Computed values

r²SCAN ΔSCF gives Ti on Hf's site next to Y on Hf's site in HfSiO4 (I41/amd) (charge -1, atom: Y with 8 O at 2.22 to 2.41 Å, part of the defect) (remark: such values missed their lab check, which had only other elements) a core-level Y 3d binding-energy shift (relative to Y on Hf's site at charge -1) of 0.04 eV, an initial-state part of the Y 3d shift (relative to Y on Hf's site at charge -1) of 0.07 eV and a final-state (screening) part of the Y 3d shift (relative to Y on Hf's site at charge -1) of -0.03 eV.
HSE06 ΔSCF on r²SCAN geometries gives Ca incorporated on the Y sublattice in C-type O<sub>3</sub>Y<sub>2</sub> (charge -1, on the Y site with 6 O at 2.28 Å, atom: Y with 6 O at 2.22 to 2.36 Å, 3.5 Å from the defect) (remark: such values missed their lab check, which had only other elements) a core-level Y 3d binding-energy shift (relative to the same site in the perfect crystal) of -0.37 eV and a core-level Y 3d binding-energy shift (relative to the mean over Y's sites in the perfect crystal) of -0.40 eV.
r²SCAN ΔSCF gives Sr on Hf's site next to Y on Hf's site in HfZrO4 (Pc) (polar orthorhombic phase, Hf and Zr in alternate (001) planes, charge -1, atom: Y with 8 O at 2.11 to 2.61 Å, part of the defect) (remark: such values missed their lab check, which had only other elements) a core-level Y 3d binding-energy shift (relative to Y on Hf's site at charge -1) of 0.10 eV, an initial-state part of the Y 3d shift (relative to Y on Hf's site at charge -1) of 0.10 eV and a final-state (screening) part of the Y 3d shift (relative to Y on Hf's site at charge -1) of 0.00 eV.
HSE06 ΔSCF on r²SCAN geometries predicts that Al incorporated on the Zr sublattice neighboring Y incorporated on the Zr sublattice in baddeleyite (O<sub>2</sub>Zr) (charge -2, atom: Y with 7 O at 2.17 to 2.43 Å, part of the defect) (remark: such values missed their lab check, which had only other elements) has a core-level Y 3d binding-energy shift (relative to Y on Zr's site at charge -1) of 0.10 eV.